Task: estimate the HSE06 on r2SCAN geometries result for Mg-doped BAs (F-43m, 6.25% of B sites substituted, 2.3×10²¹ cm⁻³) (periodic array of neutral dopants, at the undoped r2SCAN lattice, no spin-orbit coupling) (remark: this method missed its lab check).
Answer: hole optical mass from rigid-band filling of the pure host to the same carrier concentration 0.380 m_0 and ħω_p (unscreened, undoped host in the RBA, equal hole density) 2.88 eV

Task: estimate the HSE06 on r2SCAN geometries result for diamond (Fd-3m) with 3.12% of the C atoms replaced by Sb (5.5×10²¹ cm⁻³) (periodic array of neutral dopants, at the undoped r2SCAN lattice, no spin-orbit coupling) (remark: this method missed its lab check).
Answer: m*e,opt of the undoped host in the RBA at matched carrier density 0.467 m_0 and rigid-band unscreened plasma energy of the pristine host at equal electron density 4.05 eV

Task: estimate the HSE06 on r2SCAN geometries result for α-Ga2O3 (R-3c) with Zr on 3.12% of the Ga sites (1.3×10²¹ cm⁻³) (periodic array of neutral dopants, at the undoped r2SCAN lattice, no spin-orbit coupling) (remark: this method missed its lab check).
Answer: m*e,opt of the undoped host in the RBA at matched carrier density 0.422 m_0 and rigid-band unscreened plasma energy of the pristine host at equal electron density 2.06 eV

Task: estimate the TASK on r2SCAN geometries result for α-Ga2O3 (R-3c) with H on 1.04% of the O sites (6.5×10²⁰ cm⁻³) (periodic array of neutral dopants, at the undoped r2SCAN lattice, no spin-orbit coupling) (remark: the same calculation in HSE06 missed its lab check).
Answer: m*e,opt of the undoped host in the RBA at matched carrier density 0.388 m_0 and rigid-band unscreened plasma energy of the pristine host at equal electron density 1.52 eV

Q: What does HSE06 on r2SCAN geometries give for the F-43m GaP host with silicon incorporated at 3.12% of the phosphorus lattice positions (7.7×10²⁰ cm⁻³) (periodic array of neutral dopants, at the undoped r2SCAN lattice, no spin-orbit coupling) (remark: this method missed its lab check)?
A: The hole optical mass from rigid-band filling of the pure host to the same carrier concentration is 0.451 m_0 and the ħω_p (unscreened, undoped host in the RBA, equal hole density) is 1.54 eV.

Task: estimate the TASK on r2SCAN geometries result for InAlP2 (P-4m2) with S on 3.12% of the P sites (6.8×10²⁰ cm⁻³) (ordered alloy, periodic array of neutral dopants, at the undoped r2SCAN lattice, no spin-orbit coupling) (remark: the same calculation in HSE06 missed its lab check).
Answer: m*e,opt of the undoped host in the RBA at matched carrier density 0.470 m_0 and rigid-band unscreened plasma energy of the pristine host at equal electron density 1.41 eV

Task: estimate the LAK on r2SCAN+rVV10 geometries result for titanium-doped 2H-MoSe2 (P63/mmc) at a doping level of 6.7×10²⁰ atoms/cm³ (4.17% Mo-site substitution) (bulk layered crystal, periodic array of neutral dopants, at the undoped r2SCAN+rVV10 lattice, no spin-orbit coupling) (remark: the same calculation in HSE06 missed its lab check; the sampled k-points may miss some valleys).
Answer: optical effective mass m*_opt of the dopant-free host with as many holes and a uniform neutralizing background 0.993 m_0 and unscreened free-carrier plasma energy of the dopant-free host under p-type jellium doping to the same carrier concentration 1.37 eV

Q: What does r2SCAN on r2SCAN+rVV10 geometries give for chlorine-doped 2H-WSe2 (P63/mmc) at a doping level of 6.7×10²⁰ atoms/cm³ (2.08% Se-site substitution) (bulk layered crystal, periodic array of neutral dopants, at the undoped r2SCAN+rVV10 lattice, no spin-orbit coupling) (remark: the same calculation in HSE06 missed its lab check)?
A: The m*e,opt of the undoped host in the RBA at matched carrier density is 0.572 m_0 and the rigid-band unscreened plasma energy of the pristine host at equal electron density is 1.27 eV.

Task: estimate the LAK on r2SCAN geometries result for cubic BN (F-43m) with Sn/(Sn+B) = 6.25% (5.3×10²¹ cm⁻³) (periodic array of neutral dopants, at the undoped r2SCAN lattice, no spin-orbit coupling) (remark: the same calculation in HSE06 missed its lab check).
Answer: m*e,opt of the undoped host in the RBA at matched carrier density 0.487 m_0 and rigid-band unscreened plasma energy of the pristine host at equal electron density 3.88 eV